Computed values

Calculations on CH3CH(CH3)OH* → CH3C(CH3)OH* + H* on Ru(0001) precovered with 1.3 cod nm⁻² (1.59 nm² cell, cod: 1,5-cyclooctadiene) with harmonic transition-state theory on rev-vdW-DF2 (remark: this method missed its lab check on clean surfaces' barriers; any barrier to entering the layer is left out; may be too fast, as any rise to the separated fragments isn't counted) yield a log10 of the unblocked reaction probability per gas-surface encounter at 300 °C (no blocking by the layer) of -3.8.
Calculations on the reaction NH3* → NH2* + H* on Mo(321) precovered with 2.7 CH2CHCH2 per nm² (1.11 nm² cell) with harmonic transition-state theory on r2SCAN+rVV10//rev-vdW-DF2 (remark: the same calculation in rev-vdW-DF2 missed its lab check on clean surfaces' barriers; any barrier to entering the layer is left out) yield a log10 of the unblocked reaction probability per gas-surface encounter at 300 °C (no blocking by the layer) of -0.2.
With harmonic transition-state theory on r2SCAN+rVV10//rev-vdW-DF2, we obtain for the reaction Ir(MeCp)(chd)* → Ir(cyclo[CH2CHCHCHCHCH])(MeCp)* + H* on Ir(211) precovered with 7.7 NH per nm² (1.82 nm² cell, chd: 1,3-cyclohexadiene) (remark: the same calculation in rev-vdW-DF2 missed its lab check on clean surfaces' barriers; the barrier may be far too high, as the path may not begin at the reactant's lowest pose; the barrier may be too low, as DFT didn't follow the whole path; DFT didn't follow the whole path; may be too fast, as any rise to the separated fragments isn't counted) a log10 of the unblocked reaction probability per gas-surface encounter at 300 °C (no blocking by the layer) of -0.5.